Calculated properties

Compound	System	Functional	Remark	Result
La in place of Ta in the a-Ta2O5 stack between TiN(001) electrodes, with an added 5.2 O/nm²	at interface 1, 2.9 Å away from the last atomic plane of the electrode, bonded to 1×N and 6×O, 8.6×10¹³ cm⁻²	r2SCAN	one site in one model; includes a wider rearrangement of the stack; not checked against measurements	formation energy at the electrode's Fermi level (against double hcp La and bcc Ta) -1.56 eV
borosilicate glass with four B to 15 Si (modelled as Si30B8O72)	one CO2 molecule, at one cell's bottleneck, in a ring of 9 Si, 1 B and 10 O atoms, centred 1.81 Å from the nearest atom of the undisturbed glass, closest contact C to O 2.49 Å	r2SCAN+rVV10	not checked against measurements; the glass is a bond-switching model	E_TS − E_gas for permeation (TS: highest point of the easiest path through the glass, gas: free-gas reference state) 0.53 eV; energy barrier for diffusion along the easiest path through the glass (highest point minus lowest-energy site) 1.06 eV; permeation-barrier zero-point correction ΔE_ZPE 0.04 eV
silicon (111) terminated atop every surface silicon atom by hydrogen, with 5.2 hydrogen per nm² exchanged for chlorine	one impact of a neutral 50 eV Ar atom, straight down the normal, aimed 1.16 Å off the Cl atom sitting 2.0 Å above the top and 1.16 Å off the Si atom sitting 0.1 Å below the top, slab at 0 K, at the point of strongest force on the projectile	r2SCAN+rVV10 on r2SCAN geometries	not checked against measurements; one trajectory, not a mean	potential energy relative to the slab at rest and the projectile at infinity 13.29 eV
Ir(CH2CHCH2)(CO)2 + SiH4 → IrH(CH2CHCH2)(SiH3)(CO)2 (gas phase, oxidative addition)	-	PBE0-D3(BJ)//ωB97X-D3(BJ)	the same calculation in ωB97M-V missed its lab check on transition metals' reaction enthalpies	ΔH of reaction at 298 K -77.6 kJ mol⁻¹
a-In–Ga–Zn–O with cation ratio In:Ga:Zn = 1:2:1	O atom (neighbours Ga at 1.85 Å (which has 4 O), Zn at 1.92 Å (4 O), In at 2.06 Å (4 O); 3.03 Å from the defect) at an O vacancy (charge 0; the missing O was bonded to 1 In, 1 Ga and 1 Zn; nearest metals Ga at 1.7 Å, Zn at 1.7 Å, In at 2.9 Å, Ga at 3.1 Å and Ga at 3.2 Å), 1 eV broadening, energies calibrated against the measured ZnO peak	LAK with a full core hole on r2SCAN geometries	not checked against measurements; a learned potential made the glass; includes a lasting rearrangement of the glass	maximum cross-section σ_max of the 1st of 4 O K-edge absorption peaks 0.90 Mb; σ_abs at O K-edge peak 2 of 4 0.85 Mb; O K-edge NEXAFS cross section at the 3rd of 4 maxima 0.62 Mb; O K-edge XAS peak cross-section (peak 4 of 4) 0.44 Mb
rock-salt MgO with 1 Sc for Mg and 1 N for O in 16 formula units	lowest arrangement found, stress-free, space group I4mm, pseudocubic axes a ≤ b ≤ c	r2SCAN+rVV10	not checked against measurements	a-axis lattice constant 4.218 Å; b 4.218 Å; length of lattice vector c 4.220 Å; V/Z 18.77 Å3
monoclinic HfO2 with a fluorinated (001) face carrying bridging fluorine at an areal density of 7.6 nm⁻²	surface Hf atom (bonded to 4 O and 2 F, and to N of the adsorbate; 0.9 Å below the adsorbate-free surface's top heavy atom) beside reacted trisilylamine (split into H6NSi2 (on Hf) and SiH3 (on O)), areal coverage of 0.95 per square nanometer	HSE06 ΔSCF on r2SCAN+rVV10 geometries	its lab check passed, but had no case like this; one of several forms of this termination; the surface is metastable, as it has a lower form; other products may be lower; less sure for a transition metal in a compound	Hf 4f7/2 binding energy shift relative to the substrate peak 0.30 eV
amorphous InZnO_x (In/Zn = 2/1)	In atom (bonded to 5 O at 2.05 to 2.34 Å), quenched structure 8, no defects	r2SCAN with semicore states	such values missed their lab check, which had only other elements; a learned potential made the glass	nuclear quadrupole interaction constant C_Q(¹¹⁵In) -265 MHz
Lu-doped polar orthorhombic HfO2 (Pca2₁) with Lu on 6.25% of cation sites and charge-compensating vacancies on 1.56% of O sites	(111) epitaxial film, biaxial strain of 0%, alloy modelled by one Hf30Lu2O63 SQS, spatially uniform switching via a tetragonal structure	r2SCAN+rVV10	this method missed its lab check; real films switch at far lower fields	intrinsic E_c from the steepest slope of the path (forward) 15.2 MV/cm; E_c,int from the path's maximum slope, backward direction 14.6 MV/cm
bare Ge(100), with buckled dimers (p(2×2))	Si atom (in C4H12NSi; bonded to 2 H and N, and to Ge of the surface) of the adsorbed product of the step SiH2(NEt2)2 → SiH2(NEt2)* + NEt2*, coverage 0.78 per nm²	r2SCAN ΔSCF on r2SCAN+rVV10 geometries	not checked against measurements; the product may have lower forms	ΔE_B Si 2p3/2 relative to SiH2(NEt2)2 in the gas phase, Si with 2 H and 2 N neighbours -1.18 eV; initial-state part of the Si 2p3/2 shift (relative to Si bonded to 2 H and 2 N in gaseous SiH2(NEt2)2) 0.90 eV; final-state (screening) part of the Si 2p3/2 shift (relative to Si bonded to 2 H and 2 N in gaseous SiH2(NEt2)2) -2.08 eV
α-cristobalite SiO2(101) with 4.9 single silanols per nm²	reaction O-AlEt2* + H2 → O-AlHEt* + C2H6 (co-reactant's ligand exchange; following O-H* + AlEt3 → O-AlEt2* + C2H6; the grafted Al is bonded to one O and one OH of the surface), 1.63 nm² cell	r2SCAN+rVV10	-	E_HOMO (slab, vs. vacuum, after reaction, any gas product removed) -6.44 eV; slab LUMO energy relative to vacuum after the reaction step (any gaseous product removed) -1.70 eV; reaction-induced change in the cell's outward surface dipole, with any gaseous byproduct removed, relative to the surface before the step -0.08 e Å
initially bare ZrN(100), after adsorbing 14.3 Br per nm²	reaction HBr(g) → Br(surface) + 1/2 H2(g), 0.84 nm² cell	r2SCAN+rVV10	not checked against measurements; a rebuilt layer, which a real surface needn't reach; its electronic state is in doubt	mean reaction energy between zero coverage and this coverage -1.51 eV
amorphous In-Ga-Zn oxide (In:Ga:Zn = 1:1:2)	In atom (bonded to 6 O; 2.82 Å from the defect) at interstitial H (charge +1; as a hydroxyl; nearest metals In at 2.7 Å, In at 2.8 Å, Zn at 2.9 Å, Zn at 2.9 Å and Ga at 3.1 Å)	r2SCAN	such values missed their lab check, which had only other elements; a learned potential made the glass	nuclear quadrupole interaction constant C_Q(¹¹⁵In) 223 MHz; electric-field-gradient (EFG) asymmetry η 0.60
reaction Rh(MeCp)(chd)* → Rh(cyclo[C(CH2)CHCHCHCH])(chd)* + H* on Rh(111) precovered with 7.6 O per nm²	1.57 nm² cell, chd: 1,3-cyclohexadiene	optB88-vdW//rev-vdW-DF2	the same calculation in rev-vdW-DF2 missed its lab check on clean surfaces' barriers; the layer has a lower arrangement that the search missed; the barrier may be too high, as the path starts above the reactants' lowest state; the layer rearranges into a higher form than its reference, and a lower one may exist; the search may have missed a lower arrangement of the layer; it binds differently on the clean surface	change in transition-state energy from the clean surface, with both energies relative to the gas 0.68 eV
aqueous conversion of [Sc(C2H4NO2)(OH)(H2O)4]⁺ (pentagonal bipyramidal, singlet, ligand bound by 1 amine N and 1 carboxyl O) to [Sc(C2H4NO2)(OH)(H2O)3]⁺ (octahedral, singlet, ligand bound by 1 amine N and 1 carboxyl O)	balanced by liquid water; ligand, in any protonation state: glycinate	ωB97M-V/SMD//B3LYP-D4 with 12 explicit outer waters and a learned potential's vibrations	not checked against measurements; unsure by about 10 kJ/mol	standard Gibbs energy change at 25 °C 1.0 kJ mol⁻¹
*SiH(CH3)3 → *Si(CH3)3 + *H over Ni(111)	-	rev-vdW-DF2	this method missed its lab check; the path may rise further; it probably has a faster way to split; only an estimate, as no saddle converged	barrier height from the adsorbed reactant to the transition state 0.25 eV; apparent activation energy relative to the gas-phase reactant -0.16 eV